Simulation summary

At the HSE06@PBE level, AgCl2Li [R-3m, no. 166] (-0.8% uniaxial strain along [1-100]) shows a calculated lowest direct band-gap energy E_dir of 4.587 eV.